Computed values

| Crystal | Space group | Case | Functional | Monolayer VBM Sb(p) fraction [%] | O s-projected share of the lowest unoccupied states of the isolated monolayer [%] | Proportion of oxygen p states at the bottom of the conduction band of a free-standing single layer [%] | S s-projected share of the lowest unoccupied states of the isolated monolayer [%] | Proportion of sulfur p states at the bottom of the conduction band of a free-standing single layer [%] | Sb s-projected share of the lowest unoccupied states of the isolated monolayer [%] |
|---|---|---|---|---|---|---|---|---|---|
| Sb₂O₂(SO₄) | C2, #5 | orbitals: O S Sb | r2SCAN+D4 | 27 | 12 | 9 | 0.0 | 2 | 1 |